First-principles data

With r²SCAN+U, we obtain for NiPd₄O₅ in P4₂/m, no. 84 (temperature: 300) a share of the heat-carrying phonons' scattering that is by four-phonon collisions at 300 K by the Boltzmann equation in r2SCAN+U of 10.0 %, a free path beyond which half of the heat is carried at 300 K by the Boltzmann equation in r2SCAN+U of 185.1 nm and a rise in the lattice thermal conductivity in r2SCAN+U at 300 K with one isotope of each element of 9.0 %. With r²SCAN+U, we obtain for Mg₃NiO₄ in Pm3̄m, no. 221 (temperature: 300, grain: 20) a share of the heat-carrying phonons' scattering that is by four-phonon collisions at 300 K by the Boltzmann equation in r2SCAN+U of 6.0 % and a free path beyond which half of the heat is carried at 300 K by the Boltzmann equation in r2SCAN+U of 203.8 nm. Calculations on Cu4O3 in I41/amd (temperature: 300, grain: 50) with r²SCAN+U yield a share of the heat-carrying phonons' scattering that is by four-phonon collisions at 300 K by the Boltzmann equation in r2SCAN+U of 17.5 %, a free path beyond which half of the heat is carried at 300 K by the Boltzmann equation in r2SCAN+U of 41.4 nm and a share of the lattice thermal conductivity in r2SCAN+U at 300 K that is left in grains of 50 nm of 57 %. With r²SCAN+U, we obtain for CuMoO₂ in R3̄m, no. 166 (temperature: 300) a share of the heat-carrying phonons' scattering that is by four-phonon collisions at 300 K by the Boltzmann equation in r2SCAN+U of 17.8 % and a free path beyond which half of the heat is carried at 300 K by the Boltzmann equation in r2SCAN+U of 50.9 nm. Calculations on Cu₂Pd₃O₅ in P4₂/m, no. 84 (temperature: 300) with r²SCAN+U yield a share of the heat-carrying phonons' scattering that is by four-phonon collisions at 300 K by the Boltzmann equation in r2SCAN+U of 7.8 %, a free path beyond which half of the heat is carried at 300 K by the Boltzmann equation in r2SCAN+U of 148.7 nm and a rise in the lattice thermal conductivity in r2SCAN+U at 300 K with one isotope of each element of 5.9 %. With r²SCAN+U, we obtain for Fe₂Al₂As₂O₉ in Pbam, no. 55 (temperature: 300) a share of the heat-carrying phonons' scattering that is by four-phonon collisions at 300 K by the Boltzmann equation in r2SCAN+U of 7.0 % and a free path beyond which half of the heat is carried at 300 K by the Boltzmann equation in r2SCAN+U of 88.6 nm. With r²SCAN+U, we obtain for AlCrO₃ in R3c, no. 161 (temperature: 300) a share of the heat-carrying phonons' scattering that is by four-phonon collisions at 300 K by the Boltzmann equation in r2SCAN+U of 2.2 % and a free path beyond which half of the heat is carried at 300 K by the Boltzmann equation in r2SCAN+U of 80.8 nm. Calculations on CrTaO4 in P2/m (temperature: 300) with r²SCAN+U yield a share of the heat-carrying phonons' scattering that is by four-phonon collisions at 300 K by the Boltzmann equation in r2SCAN+U of 8.0 % and a free path beyond which half of the heat is carried at 300 K by the Boltzmann equation in r2SCAN+U of 34.1 nm. Calculations on Tl2Ni2(SO4)3 in P213 (temperature: 300) with r²SCAN+U yield a share of the heat-carrying phonons' scattering that is by four-phonon collisions at 300 K by the Boltzmann equation in r2SCAN+U of 22.0 % and a free path beyond which half of the heat is carried at 300 K by the Boltzmann equation in r2SCAN+U of 31.8 nm. Calculations on BiNiO3 in P-1 (temperature: 300) with r²SCAN+U yield a share of the heat-carrying phonons' scattering that is by four-phonon collisions at 300 K by the Boltzmann equation in r2SCAN+U of 5.8 % and a free path beyond which half of the heat is carried at 300 K by the Boltzmann equation in r2SCAN+U of 43.5 nm. With r²SCAN+U, we obtain for Fe₃Ge₂O₈ in Pnnm, no. 58 (temperature: 300) a share of the heat-carrying phonons' scattering that is by four-phonon collisions at 300 K by the Boltzmann equation in r2SCAN+U of 9.1 % and a free path beyond which half of the heat is carried at 300 K by the Boltzmann equation in r2SCAN+U of 16.7 nm. Calculations on InMo(BO₃)₂ in R3̄, no. 148 (temperature: 300) with r²SCAN+U yield a share of the heat-carrying phonons' scattering that is by four-phonon collisions at 300 K by the Boltzmann equation in r2SCAN+U of 3.8 % and a free path beyond which half of the heat is carried at 300 K by the Boltzmann equation in r2SCAN+U of 78.8 nm. Calculations on Ba₆Ni₅O₁₅ in R32, no. 155 (temperature: 300) with r²SCAN+U yield a share of the heat-carrying phonons' scattering that is by four-phonon collisions at 300 K by the Boltzmann equation in r2SCAN+U of 8.0 % and a free path beyond which half of the heat is carried at 300 K by the Boltzmann equation in r2SCAN+U of 29.3 nm. With r²SCAN+U, we obtain for ScMo(BO₃)₂ in R3̄, no. 148 (temperature: 300) a share of the heat-carrying phonons' scattering that is by four-phonon collisions at 300 K by the Boltzmann equation in r2SCAN+U of 3.4 % and a free path beyond which half of the heat is carried at 300 K by the Boltzmann equation in r2SCAN+U of 59.0 nm. Calculations on NaCuO₂ in Pnma, no. 62 (temperature: 300) with r²SCAN+U yield a share of the heat-carrying phonons' scattering that is by four-phonon collisions at 300 K by the Boltzmann equation in r2SCAN+U of 13.5 % and a free path beyond which half of the heat is carried at 300 K by the Boltzmann equation in r2SCAN+U of 11.9 nm. Calculations on MgNiO₂ in I4₁/amd, no. 141 (temperature: 300) with r²SCAN+U yield a share of the heat-carrying phonons' scattering that is by four-phonon collisions at 300 K by the Boltzmann equation in r2SCAN+U of 6.0 %, a free path beyond which half of the heat is carried at 300 K by the Boltzmann equation in r2SCAN+U of 416.3 nm and a rise in the lattice thermal conductivity in r2SCAN+U at 300 K with one isotope of each element of 2.8 %.